Calculated properties

Formula & System & Method & Remark & Result \\
\hline
otherwise hydrogen-terminated Si(001) 2x1 surface with non-rebonded SB-type steps & reaction SiCl3* + H* → SiCl2* + HCl(g) (elimination from an adsorbed fragment; the group's Cl leaves with the other site's H) at two neighbouring atoms of a step's edge (Si-SiCl3 and Si-H), 4.73 nm² cell & transition-state theory on HSE06-D3(BJ)//r2SCAN+rVV10 & not checked against measurements; a lower path may exist & common logarithm of the reaction rate constant over the barrier (s⁻¹) at T = 400 °C -9.3; common logarithm of the reaction rate constant over the barrier (s⁻¹) at T = 600 °C -3.9; common logarithm of the reaction rate constant over the barrier (s⁻¹) at T = 800 °C -0.5; common logarithm of the reaction rate constant over the barrier (s⁻¹) at T = 1000 °C 1.8 \\
clean (100) surface of TiN & reaction SiH3* → SiH2* + H* (further dissociation; following SiH3(NiPr2) → SiH3* + NiPr2*; the grafted Si is bonded to no atom of the surface), 1.16 nm² cell & transition-state theory on RPBE//r2SCAN+rVV10 & not checked against measurements & common logarithm of the reaction rate constant over the barrier (s⁻¹) at T = 100 °C -3.3; common logarithm of the reaction rate constant over the barrier (s⁻¹) at T = 200 °C 0.0; common logarithm of the reaction rate constant over the barrier (s⁻¹) at T = 300 °C 2.1; common logarithm of the reaction rate constant over the barrier (s⁻¹) at T = 400 °C 3.6 \\
amorphous HfF4 & ligand transfer F* + SiCl(CH3)3 → Cl* + SiF(CH3)3, which hands Cl to a top Hf atom (originally bonded to 6 F), 1.39 nm² cell & transition-state theory on ωB97M-V//r2SCAN+rVV10 & r2SCAN+rVV10 missed its lab check on barriers; one site of one small amorphous model & log10 of the first-order rate constant in s⁻¹ for reaction of the adsorbed reactant at 150 °C 5.7; log10 of the first-order rate constant in s⁻¹ for reaction of the adsorbed reactant at 250 °C 7.0; log10 of the first-order rate constant in s⁻¹ for reaction of the adsorbed reactant at 350 °C 7.9 \\
bare GaP(110) surface & reaction As (adatom) + P (top layer) → As (top layer) + P (adatom) (an adatom's exchange into the top layer), 1.25 nm² cell & transition-state theory on r2SCAN+rVV10 & not checked against measurements & common logarithm of the reaction rate constant over the barrier (s⁻¹) at T = 400 °C 6.1; common logarithm of the reaction rate constant over the barrier (s⁻¹) at T = 550 °C 7.3; common logarithm of the reaction rate constant over the barrier (s⁻¹) at T = 700 °C 8.1 \\
Ge(111), with one H on each top Ge atom & etch step (*Ge)Ge(OH)3 + H2O(g) + NH3(g) → *GeH + Ge(OH)4(g) + NH3(g) (H2O breaking the last Ge-Ge back bond, with NH3 as the proton's relay; once the site has reacted with 2 H2O), 1.25 nm² cell & transition-state theory on r2SCAN+rVV10 & this method missed its lab check on barriers & base-10 logarithm of the first-order rate constant in s⁻¹ for reaction of the adsorbed reactant at 25 °C -5.7; base-10 logarithm of the first-order rate constant in s⁻¹ for reaction of the adsorbed reactant at 250 °C 1.6; base-10 logarithm of the first-order rate constant in s⁻¹ for reaction of the adsorbed reactant at 600 °C 5.4 \\
hydroxylated anatase TiO2(001), with 4.7 terminal OH per nm² & reaction O-H* + TiCp(OMe)3 → O-Ti(C5H5)(OMe)2* + MeOH (first ligand exchange), 1.28 nm² cell & transition-state theory on rev-vdW-DF2//r2SCAN+rVV10 & r2SCAN+rVV10 missed its lab check on barriers; a higher saddle may lie on the way; a lower path may exist; the products lie above the transition state & log₁₀ of the first-order rate constant for reaction from the adsorbed state, in s⁻¹, at 100 °C 11.0; log₁₀ of the first-order rate constant for reaction from the adsorbed state, in s⁻¹, at 200 °C 11.5; log₁₀ of the first-order rate constant for reaction from the adsorbed state, in s⁻¹, at 300 °C 11.8; log₁₀ of the first-order rate constant for reaction from the adsorbed state, in s⁻¹, at 400 °C 12.0 \\
β-Si$_3$N$_4$(0001) with F and NH coverages of 6.0 and 6.0 nm⁻², respectively & ligand transfer F* + Hacac → acac* + HF, which hands acac to a top Si atom (originally bonded to 3 N and 1 F), 1.50 nm² cell & transition-state theory on ωB97M-V//r2SCAN+rVV10 with a CCSD(T) cluster correction & r2SCAN+rVV10 missed its lab check on barriers & log10 of the first-order rate constant in s⁻¹ for reaction of the adsorbed reactant at 150 °C -12.7; log10 of the first-order rate constant in s⁻¹ for reaction of the adsorbed reactant at 250 °C -7.8; log10 of the first-order rate constant in s⁻¹ for reaction of the adsorbed reactant at 350 °C -4.5 \\
otherwise clean AlAs(110) surface & reaction AsH2C(CH3)3(g) + CH3* → AsHC(CH3)3* + CH4(g) (exchange with a surface group; the molecule's H atom bonds to the surface group's C atom, and the rest of the molecule stays on the surface) at a surface Al atom, a neighbouring As bears H, 1.36 nm² cell & transition-state theory on HSE06-D3(BJ)//r2SCAN+rVV10 & not checked against measurements & log₁₀ of the first-order rate constant for reaction from the adsorbed state, in s⁻¹, at 400 °C 4.1; log₁₀ of the first-order rate constant for reaction from the adsorbed state, in s⁻¹, at 550 °C 5.6; log₁₀ of the first-order rate constant for reaction from the adsorbed state, in s⁻¹, at 700 °C 6.6 \\
amorphous Si2N2O with 1.7 NH2, 3.4 OH and 3.4 NH per nm² & etch step (*N)(*O)2Si(NH2) + HF(g) + H2O(g) → (*N)(*O)2SiF + H2O(g) + NH3(g) (HF replacing NH2, with H2O as the proton's relay), at the Si that starts bonded to O at 1.63, O at 1.64, N at 1.71 and N at 1.72 Å, whose 1.71 Å bond breaks, 1.18 nm² cell & transition-state theory on HSE06-D3(BJ)//r2SCAN+rVV10 & r2SCAN+rVV10 missed its lab check on barriers; its edge-sharing tetrahedra may be unusually reactive; one patch of a glass that a learned potential made; one site of one small amorphous model; the surface is metastable, as it has a lower form & base-10 logarithm of the first-order rate constant in s⁻¹ for reaction of the adsorbed reactant at 25 °C -2.0; base-10 logarithm of the first-order rate constant in s⁻¹ for reaction of the adsorbed reactant at 250 °C 3.8; base-10 logarithm of the first-order rate constant in s⁻¹ for reaction of the adsorbed reactant at 600 °C 6.8 \\
α-cristobalite SiO$_2$(101) with single silanols (one OH per surface Si) at 4.9 per nm² & reaction O-VOCl2* + H2O → O-VCl2(OH)2* (addition across a double bond; following O-H* + VOCl3 → O-VOCl2* + HCl; the grafted V is bonded to one O of the surface), 1.63 nm² cell & transition-state theory on r2SCAN+rVV10 & not checked against measurements & log₁₀ of the first-order rate constant for reaction from the adsorbed state, in s⁻¹, at 300 °C 3.0; log₁₀ of the first-order rate constant for reaction from the adsorbed state, in s⁻¹, at 400 °C 4.2 \\
otherwise clean InSb(110) & reaction Cl* + H* → HCl(g) (recombinative desorption) at two bonded surface atoms (In-Cl and Sb-H), 1.80 nm² cell & transition-state theory on ωB97M-V//r2SCAN+rVV10 & r2SCAN+rVV10 missed its lab check on barriers & common logarithm of the reaction rate constant over the barrier (s⁻¹) at T = 300 °C 0.6; common logarithm of the reaction rate constant over the barrier (s⁻¹) at T = 400 °C 2.4; common logarithm of the reaction rate constant over the barrier (s⁻¹) at T = 500 °C 3.8 \\
hydroxylated In$_2$O$_3$ (bixbyite) (111), 3.4 bridging OH/nm^2 & reaction O-InMe2* + O3 → O-InMe(CH2-OOOH)* (oxidant's insertion; following O-H* + InMe3 → O-InMe2* + CH4; the grafted In is bonded to one O and one OH of the surface), 1.78 nm² cell & transition-state theory on ωB97M-V//r2SCAN+rVV10 & not checked against measurements; a higher saddle may lie on the way; a lower path may exist; one determinant describes ozone poorly & log₁₀ of the first-order rate constant for reaction from the adsorbed state, in s⁻¹, at 300 °C 3.7; log₁₀ of the first-order rate constant for reaction from the adsorbed state, in s⁻¹, at 400 °C 5.2 \\
otherwise clean InP(110) surface & reaction CH3* + H* → CH4(g) (recombinative desorption) at two bonded surface atoms (In-CH3 and P-H), 1.47 nm² cell & transition-state theory on HSE06-D3(BJ)//r2SCAN+rVV10 & r2SCAN+rVV10 missed its lab check on barriers; a higher saddle may lie on the way & common logarithm of the reaction rate constant over the barrier (s⁻¹) at T = 400 °C -0.4; common logarithm of the reaction rate constant over the barrier (s⁻¹) at T = 550 °C 2.1; common logarithm of the reaction rate constant over the barrier (s⁻¹) at T = 700 °C 3.8 \\
hydroxylated wurtzite ZnO(10-10), with 3.0 terminal OH, 3.0 bridging OH and 3.0 H2O per nm² & etch step *Zn + *OH + HF(g) + H2O(g) → *Zn-F + H2O(g) + H2O(g) (HF turning OH into H2O, with H2O as the proton's relay), 1.34 nm² cell & transition-state theory on r2SCAN+rVV10 & not checked against measurements; the products lie above the transition state & base-10 logarithm of the first-order rate constant in s⁻¹ for reaction of the adsorbed reactant at 25 °C 10.3; base-10 logarithm of the first-order rate constant in s⁻¹ for reaction of the adsorbed reactant at 250 °C 11.5; base-10 logarithm of the first-order rate constant in s⁻¹ for reaction of the adsorbed reactant at 600 °C 12.2 \\
clean (10$\bar{1}$0) surface of GaN & reaction NH3 → NH2* + H* (dissociative adsorption), 0.99 nm² cell & transition-state theory on HSE06-D3(BJ)//r2SCAN+rVV10 & r2SCAN+rVV10 missed its lab check on barriers & log₁₀ of the first-order rate constant for reaction from the adsorbed state, in s⁻¹, at 100 °C 11.6; log₁₀ of the first-order rate constant for reaction from the adsorbed state, in s⁻¹, at 200 °C 11.8; log₁₀ of the first-order rate constant for reaction from the adsorbed state, in s⁻¹, at 300 °C 12.0; log₁₀ of the first-order rate constant for reaction from the adsorbed state, in s⁻¹, at 400 °C 12.1 \\
otherwise clean (001) surface of GaAs in the β2(2×4) structure & reaction SiH3* → SiH2* + H* (decomposition of an adsorbed fragment; the group's H moves to a surface As atom that is three or more bonds from its site, and its Si atom bonds to a surface Ga atom that is two bonds from its site) at a threefold atom at the trench's edge and the dimer atom that it bears (Ga-SiH3 and As-H), 2.55 nm² cell & transition-state theory on HSE06-D3(BJ)//r2SCAN+rVV10 & r2SCAN+rVV10 missed its lab check on barriers & common logarithm of the reaction rate constant over the barrier (s⁻¹) at T = 400 °C -0.6; common logarithm of the reaction rate constant over the barrier (s⁻¹) at T = 550 °C 1.7; common logarithm of the reaction rate constant over the barrier (s⁻¹) at T = 700 °C 3.4 \\
uncovered Ag(111) surface & reaction CoCp(CO)2 → Co(C5H5)(CO)* + CO* (dissociative adsorption), 1.15 nm² cell & transition-state theory on rev-vdW-DF2//r2SCAN+rVV10 & r2SCAN+rVV10 missed its lab check on barriers & log₁₀ of the first-order rate constant for reaction from the adsorbed state, in s⁻¹, at 300 °C 6.1; log₁₀ of the first-order rate constant for reaction from the adsorbed state, in s⁻¹, at 400 °C 7.2 \\
F-covered amorphous HfO$_2$ (6.7 F atoms/nm²) & ligand transfer F* + SiCl(CH3)3 → Cl* + SiF(CH3)3, which hands Cl to a top Hf atom (originally bonded to 5 F and 1 O), 1.19 nm² cell & transition-state theory on r2SCAN+rVV10 & this method missed its lab check on barriers; one patch of a glass that a learned potential made; the barrier may be largely the molecule's release from another site; the surface is metastable, as it has a lower form & log10 of the first-order rate constant in s⁻¹ for reaction of the adsorbed reactant at 150 °C 0.4; log10 of the first-order rate constant in s⁻¹ for reaction of the adsorbed reactant at 250 °C 2.7; log10 of the first-order rate constant in s⁻¹ for reaction of the adsorbed reactant at 350 °C 4.2 \\
bare (0001) face of hexagonal-phase La$_2$O$_3$ & etch step *OH + *OH → *O + H2O(g) (H2O forming from OH and a neighbouring OH; once the site has reacted with 2 HBr), 1.20 nm² cell & transition-state theory on rev-vdW-DF2//r2SCAN+rVV10 & not checked against measurements; the initial surface may have a lower form; the products lie above the transition state & decadic logarithm of the rate coefficient in s⁻¹ for passage over the barrier at 25 °C -5.0; decadic logarithm of the rate coefficient in s⁻¹ for passage over the barrier at 250 °C 2.5; decadic logarithm of the rate coefficient in s⁻¹ for passage over the barrier at 600 °C 6.4 \\
otherwise clean AlN(10$\bar{1}$0) surface & reaction H* + H* → H2(g) (recombinative desorption) at two top atoms that face each other across a trough (Al-H and N-H), 1.23 nm² cell & transition-state theory on ωB97M-V//r2SCAN+rVV10 & r2SCAN+rVV10 missed its lab check on barriers; the products lie above the transition state & common logarithm of the reaction rate constant over the barrier (s⁻¹) at T = 1100 °C 8.5; common logarithm of the reaction rate constant over the barrier (s⁻¹) at T = 1350 °C 9.2; common logarithm of the reaction rate constant over the barrier (s⁻¹) at T = 1600 °C 9.7 \\
hydroxylated (0001) surface of α-Al$_2$O$_3$ with a bridging OH density of 15.3 nm⁻² & reaction O-H* + Sb(OEt)3 → O-Sb(OEt)2* + EtOH (first ligand exchange), 1.37 nm² cell & transition-state theory on r2SCAN+rVV10 & this method missed its lab check on barriers & log₁₀ of the first-order rate constant for reaction from the adsorbed state, in s⁻¹, at 100 °C 4.4; log₁₀ of the first-order rate constant for reaction from the adsorbed state, in s⁻¹, at 200 °C 6.1; log₁₀ of the first-order rate constant for reaction from the adsorbed state, in s⁻¹, at 300 °C 7.2; log₁₀ of the first-order rate constant for reaction from the adsorbed state, in s⁻¹, at 400 °C 8.0 \\
monoclinic ZrO$_2$($\bar{1}$11) with a bridging hydroxyl coverage of 4.5 OH/nm² & reaction O-H* + O-ZrBr3* → (O)2ZrBr2* + HBr (later ligand exchange; following O-H* + ZrBr4 → O-ZrBr3* + HBr; the grafted Zr is bonded to two O and one OH of the surface), 1.33 nm² cell & transition-state theory on ωB97M-V//r2SCAN+rVV10 & r2SCAN+rVV10 missed its lab check on barriers; may be largely strain; the products lie above the transition state; the saddle may be that of another motion & common logarithm of the rate constant in s⁻¹ for going from an intermediate over the barrier at 100 °C -14.6; common logarithm of the rate constant in s⁻¹ for going from an intermediate over the barrier at 200 °C -8.7; common logarithm of the rate constant in s⁻¹ for going from an intermediate over the barrier at 300 °C -4.8; common logarithm of the rate constant in s⁻¹ for going from an intermediate over the barrier at 400 °C -2.1 \\
(0001) surface of InN, hydrogen-terminated away from the reaction site & reaction OH* + H* → H2O(g) (recombinative desorption) at two neighbouring top atoms (In-OH and In-H), H on three top atoms in four, 1.30 nm² cell & transition-state theory on r2SCAN+rVV10 & this method missed its lab check on barriers; the products lie above the transition state; the surface rearranged as it relaxed & common logarithm of the reaction rate constant over the barrier (s⁻¹) at T = 400 °C 4.5; common logarithm of the reaction rate constant over the barrier (s⁻¹) at T = 550 °C 6.2; common logarithm of the reaction rate constant over the barrier (s⁻¹) at T = 700 °C 7.4 \\
Ru(10$\bar{1}$0) with 1.1×10¹⁴ cm⁻² O adsorbed on the terrace & etch step *Ru + *O → RuO(g) (the Ru is an adatom, and takes O from the terrace), 0.92 nm² cell & transition-state theory on RPBE//r2SCAN+rVV10 & not checked against measurements; a structure isn't fully relaxed; its electronic state is in doubt; r2SCAN+rVV10's magnetism here may be an artefact; the products lie above the transition state & log10(k [s⁻¹]) of the activated step at 25 °C -0.6; log10(k [s⁻¹]) of the activated step at 250 °C 5.2; log10(k [s⁻¹]) of the activated step at 600 °C 8.4 \\
otherwise H-covered diamond(110) & reaction B(CH3)3(g) → B(CH3)2* + CH3* (dissociative adsorption) at two bonded surface atoms (bare C and bare C), 1.07 nm² cell & transition-state theory on rev-vdW-DF2//r2SCAN+rVV10 & r2SCAN+rVV10 missed its lab check on barriers; a higher saddle may lie on the way & log₁₀ of the first-order rate constant for reaction from the adsorbed state, in s⁻¹, at 700 °C 6.1; log₁₀ of the first-order rate constant for reaction from the adsorbed state, in s⁻¹, at 900 °C 7.2; log₁₀ of the first-order rate constant for reaction from the adsorbed state, in s⁻¹, at 1100 °C 7.9 \\
bare GaSb(110) surface & reaction PH2C(CH3)3(g) → PHC(CH3)3* + H* (dissociative adsorption; PHC(CH3)3 goes to the Ga atom and H to the Sb atom) at two bonded surface atoms (bare Ga and bare Sb), 1.58 nm² cell & transition-state theory on r2SCAN+rVV10 & this method missed its lab check on barriers & log₁₀ of the first-order rate constant for reaction from the adsorbed state, in s⁻¹, at 400 °C 2.0; log₁₀ of the first-order rate constant for reaction from the adsorbed state, in s⁻¹, at 550 °C 4.0; log₁₀ of the first-order rate constant for reaction from the adsorbed state, in s⁻¹, at 700 °C 5.5 \\
otherwise clean InAs(110) & reaction CH3* + H* → CH4(g) (recombinative desorption) at two bonded surface atoms (In-CH3 and As-H), 1.57 nm² cell & transition-state theory on HSE06-D3(BJ)//r2SCAN+rVV10 & r2SCAN+rVV10 missed its lab check on barriers & common logarithm of the reaction rate constant over the barrier (s⁻¹) at T = 400 °C 1.3; common logarithm of the reaction rate constant over the barrier (s⁻¹) at T = 550 °C 3.4; common logarithm of the reaction rate constant over the barrier (s⁻¹) at T = 700 °C 4.9 \\
Si(001) 2×1 surface with the first layer replaced by Ge, without co-adsorbates & reaction AsH2* → AsH* + H* (decomposition of an adsorbed fragment; the group's H moves to a surface Ge atom that is two bonds from its site, and its As atom bonds to a surface Ge atom that is two bonds from its site) at the two atoms of one dimer (Ge-AsH2 and Ge-H), 2.36 nm² cell & transition-state theory on rev-vdW-DF2//r2SCAN+rVV10 & r2SCAN+rVV10 missed its lab check on barriers; a bare dimer is flat rather than buckled in some state; a spin crossing wasn't calculated; a state with two lone dangling bonds may have a lower, spin-polarized form; its electronic state is in doubt & common logarithm of the reaction rate constant over the barrier (s⁻¹) at T = 400 °C 5.9; common logarithm of the reaction rate constant over the barrier (s⁻¹) at T = 600 °C 7.4; common logarithm of the reaction rate constant over the barrier (s⁻¹) at T = 800 °C 8.4; common logarithm of the reaction rate constant over the barrier (s⁻¹) at T = 1000 °C 9.1 \\
OH-terminated amorphous Ta$_2$O$_5$ (4.7 OH nm⁻²) & etch step *Ta + *OH + HF(g) + HF(g) → *Ta-F + HF(g) + H2O(g) (HF turning OH into H2O, with a second HF as the proton's relay), at a site with one Ta that starts bonded to O at 1.88, O at 1.89, O at 1.90, O at 1.91 and O at 2.05 Å, 1.27 nm² cell & transition-state theory on rev-vdW-DF2//r2SCAN+rVV10 & not checked against measurements; a barrierless path may exist; a higher saddle may lie on the way; a lower path may exist; one patch of a glass that a learned potential made; the products lie above the transition state; the surface is metastable, as it has a lower form & base-10 logarithm of the first-order rate constant in s⁻¹ for reaction of the adsorbed reactant at 25 °C 3.8; base-10 logarithm of the first-order rate constant in s⁻¹ for reaction of the adsorbed reactant at 250 °C 7.7; base-10 logarithm of the first-order rate constant in s⁻¹ for reaction of the adsorbed reactant at 600 °C 9.9 \\
uncovered Al(111) surface & reaction AlCl3 → AlCl2* + Cl* (dissociative adsorption), 1.10 nm² cell & transition-state theory on RPBE//r2SCAN+rVV10 & r2SCAN+rVV10 missed its lab check on barriers & log₁₀ of the first-order rate constant for reaction from the adsorbed state, in s⁻¹, at 100 °C 8.6; log₁₀ of the first-order rate constant for reaction from the adsorbed state, in s⁻¹, at 200 °C 9.6; log₁₀ of the first-order rate constant for reaction from the adsorbed state, in s⁻¹, at 300 °C 10.3; log₁₀ of the first-order rate constant for reaction from the adsorbed state, in s⁻¹, at 400 °C 10.7 \\
pristine bixbyite Y$_2$O$_3$(111) surface & ligand transfer O* + PCl3 → O-PCl2* + Cl*, which hands Cl to a top Y atom (originally bonded to 5 O), 1.94 nm² cell & transition-state theory on r2SCAN+rVV10 & not checked against measurements; a barrierless path may exist; a lower path may exist; the ligand ends on another atom & log10 of the first-order rate constant in s⁻¹ for reaction of the adsorbed reactant at 150 °C 10.9; log10 of the first-order rate constant in s⁻¹ for reaction of the adsorbed reactant at 250 °C 11.2; log10 of the first-order rate constant in s⁻¹ for reaction of the adsorbed reactant at 350 °C 11.5 \\
Ti(0001) with 7.6×10¹⁴ cm⁻² F adsorbed on the terrace & etch step *TiF3 + *F → TiF4(g) (the Ti is an adatom, and takes F from the terrace), 1.19 nm² cell & transition-state theory on r2SCAN+rVV10 & not checked against measurements; a higher saddle may lie on the way; r2SCAN+rVV10's magnetism here may be an artefact; the products lie above the transition state & log10(k [s⁻¹]) of the activated step at 25 °C -1.8; log10(k [s⁻¹]) of the activated step at 250 °C 4.5; log10(k [s⁻¹]) of the activated step at 600 °C 7.9 \\